{"compound": "Pd2Au8Ag(1 1 0) slab", "space_group": "C2/m, monoclinic", "system": "film thickness 7.8 Å", "method": "SG4", "remark": "doubtful: it includes the strain energy of another functional's geometry", "surface energy [J m-2]": 1.46}
{"compound": "FeCo2Ni4(11-20) slab", "space_group": "R3m, rhombohedral", "system": "film thickness 4.9 Å", "method": "MACE-MPA-0 (machine-learned potential)", "surface energy [J m-2]": 2.46}
{"compound": "YNiIn", "space_group": "P-62m", "system": "(10-10) surface, 19.1 Å film", "method": "PET-OMat-S (machine-learned potential)", "surface energy [J m-2]": 1.22}
{"compound": "RbK2P", "space_group": "Fm-3m", "system": "(110) surface, 16.8 Å film", "method": "DFT-LDA", "remark": "doubtful: it includes the strain energy of another functional's geometry", "surface energy [J m-2]": 0.34}
{"compound": "NaLuO2(11-20) slab", "space_group": "R-3m, rhombohedral", "system": "film thickness 9.9 Å", "method": "HSE", "surface energy [J m-2]": 1.58}
{"compound": "LuMn2Ge2(1 0 0) slab", "space_group": "I4/mmm, tetragonal", "system": "film thickness 3.8 Å", "method": "PBEsol+SOC", "surface energy [J m-2]": 1.84}
{"compound": "SrMg2PtIn", "space_group": "I4mm", "system": "(100) surface, 10.9 Å film", "method": "SOGGA", "remark": "doubtful: it includes the strain energy of another functional's geometry", "surface energy [J m-2]": 0.89}
{"compound": "AlGaN2(11-20) slab", "space_group": "P3m1, trigonal", "system": "film thickness 4.7 Å", "method": "r²SCAN", "surface energy [J m-2]": 2.32}